β-brass (ZnCu)
functional: WC
calculated band gap: 0.00 eV
experimental value: band gap = 0 eV (metallic, no gap)